Calculated properties

| Crystal | Symmetry | Functional | Result |
|---|---|---|---|
| Pt2MnAl | P4/mmm | DFT (r2SCAN) | worst-axis resistivity scaling figure of merit ρ0 × λ 38.8 ×10⁻¹⁶ Ω m² |
| NbCuGe | Pnma | DFT (r2SCAN) | worst-axis resistivity scaling figure of merit ρ0 × λ 82.4 ×10⁻¹⁶ Ω m² |
| LaCrMnC2 | I-4m2 | DFT (r2SCAN) | worst-axis resistivity scaling figure of merit ρ0 × λ 60.3 ×10⁻¹⁶ Ω m²; charge-current spin polarization Pj -25 % |
| TaNb4Sn | C2/m | DFT (r2SCAN) | worst-axis resistivity scaling figure of merit ρ0 × λ 18.6 ×10⁻¹⁶ Ω m² |
| V2Cr4Ge3C3 | C2/c | DFT (r2SCAN) | worst-axis resistivity scaling figure of merit ρ0 × λ 32.9 ×10⁻¹⁶ Ω m² |
| Ti6C5 | C2/m | DFT (r2SCAN) | worst-axis resistivity scaling figure of merit ρ0 × λ 25.4 ×10⁻¹⁶ Ω m² |
| Sc2Cu4Zn3 | C2/m | DFT (r2SCAN) | worst-axis resistivity scaling figure of merit ρ0 × λ 16.2 ×10⁻¹⁶ Ω m² |
| Fe2Al | Cmcm | DFT (r2SCAN) | worst-axis resistivity scaling figure of merit ρ0 × λ 11.8 ×10⁻¹⁶ Ω m²; charge-current spin polarization Pj 69 % |